Computed values

When Hf2O(SO4)3 [R-3c] is calculated with r2SCAN, the theoretical density is 4.62 g/cm3, the signed distance to the hull of all other phases (positive above) is 16 meV/atom and the E_coh per atom is 5.44 eV per atom. We ran r2SCAN+rVV10 on Bi1 Po2 Tl1 [#166] and found that its theoretical density is 9.43 g/cm3, its signed distance to the hull of all other phases (positive above) is -11 meV/atom and its E_coh per atom is 2.67 eV per atom. We ran r2SCAN on Mg3 P2 Pd1 [#115] and found that its theoretical density is 3.70 g/cm3, its signed distance to the hull of all other phases (positive above) is 129 meV/atom and its E_coh per atom is 3.32 eV per atom. When Ga2 Mg3 Sb2 Se2 Te1 [#44] is calculated with r2SCAN+rVV10, the theoretical density is 4.30 g/cm3, the signed distance to the hull of all other phases (positive above) is 98 meV/atom and the E_coh per atom is 3.28 eV per atom. When B3 Ga3 O13 Zn4 [#218] is calculated with r2SCAN, the theoretical density is 4.69 g/cm3, the signed distance to the hull of all other phases (positive above) is 79 meV/atom and the E_coh per atom is 5.10 eV per atom. When O6 Sb1 Sc1 Sn1 [#102] is calculated with r2SCAN, the theoretical density is 5.91 g/cm3, the signed distance to the hull of all other phases (positive above) is 0 meV/atom and the E_coh per atom is 5.31 eV per atom. We ran r2SCAN on Al1 Be1 Cu6 [#225] and found that its theoretical density is 7.58 g/cm3, its signed distance to the hull of all other phases (positive above) is 46 meV/atom, its E_coh per atom is 3.93 eV per atom and its electronic DOS g(EF) is 0.32 per eV per atom. We ran PBEsol on Nb2RhC [R-3m] and found that its theoretical density is 9.14 g/cm3, its signed distance to the hull of all other phases (positive above) is 112 meV/atom and its electronic DOS g(EF) is 0.67 per eV per atom. When S1 Sc4 Se3 [#221] is calculated with r2SCAN+rVV10, the theoretical density is 4.77 g/cm3, the signed distance to the hull of all other phases (positive above) is 67 meV/atom, the E_coh per atom is 5.38 eV per atom and the electronic DOS g(EF) is 0.57 per eV per atom. When As1 Co1 Te1 [#198] is calculated with r2SCAN+rVV10, the theoretical density is 8.18 g/cm3, the signed distance to the hull of all other phases (positive above) is 30 meV/atom and the E_coh per atom is 3.74 eV per atom. We ran r2SCAN on Pd1 Si2 [#225] and found that its theoretical density is 5.63 g/cm3, its E_coh per atom is 4.62 eV per atom and its electronic DOS g(EF) is 0.276 per eV per atom. When K4Tl4Al6Si6O24ClF [P23] is calculated with r2SCAN, the theoretical density is 3.60 g/cm3, the signed distance to the hull of all other phases (positive above) is 26 meV/atom and the E_coh per atom is 5.64 eV per atom. When Cu3Al [P63/mmc] is calculated with r2SCAN, the theoretical density is 7.49 g/cm3, the signed distance to the hull of all other phases (positive above) is -1 meV/atom, the E_coh per atom is 4.02 eV per atom and the electronic DOS g(EF) is 0.30 per eV per atom. When Al7 Co1 Cu2 [#139] is calculated with r2SCAN, the theoretical density is 4.19 g/cm3, the E_coh per atom is 3.96 eV per atom and the electronic DOS g(EF) is 0.20 per eV per atom. We ran r2SCAN+rVV10 on Li2In2BiSb [P4/nmm] and found that its theoretical density is 5.73 g/cm3, its E_coh per atom is 2.56 eV per atom and its electronic DOS g(EF) is 0.328 per eV per atom. When Nb3 Pb1 Zr4 [#229] is calculated with r2SCAN, the theoretical density is 8.34 g/cm3, the signed distance to the hull of all other phases (positive above) is 171 meV/atom, the E_coh per atom is 5.55 eV per atom and the electronic DOS g(EF) is 1.14 per eV per atom. When Ac1 Nb1 O4 [#88] is calculated with r2SCAN, the theoretical density is 6.94 g/cm3, the signed distance to the hull of all other phases (positive above) is -105 meV/atom and the E_coh per atom is 6.98 eV per atom. When LuIrPt2Si [P4mm] is calculated with PBEsol, the theoretical density is 15.34 g/cm3, the signed distance to the hull of all other phases (positive above) is 160 meV/atom and the electronic DOS g(EF) is 0.23 per eV per atom. When Be2VN3 [Cc] is calculated with r2SCAN, the theoretical density is 3.57 g/cm3, the signed distance to the hull of all other phases (positive above) is 35 meV/atom and the E_coh per atom is 5.52 eV per atom. We ran r2SCAN on Pb2 Pd3 Sb1 [#194] and found that its theoretical density is 10.95 g/cm3, its signed distance to the hull of all other phases (positive above) is 18 meV/atom and its electronic DOS g(EF) is 0.44 per eV per atom. We ran r2SCAN on Al2 Ge1 O9 Ti2 [#167] and found that its theoretical density is 4.68 g/cm3, its signed distance to the hull of all other phases (positive above) is 111 meV/atom and its E_coh per atom is 6.16 eV per atom. We ran r2SCAN on Ga1 In1 Se2 Te3 [#8] and found that its theoretical density is 5.11 g/cm3, its signed distance to the hull of all other phases (positive above) is 36 meV/atom and its E_coh per atom is 2.85 eV per atom. We ran r2SCAN+D4 on tungsten sulfoselenide (WSeS) [#187] and found that its theoretical density is 8.38 g/cm3 and its signed distance to the hull of all other phases (positive above) is 13 meV/atom. We ran r2SCAN on Bi3 Li6 O24 Pr3 Te4 [#214] and found that its theoretical density is 6.56 g/cm3 and its signed distance to the hull of all other phases (positive above) is 0 meV/atom.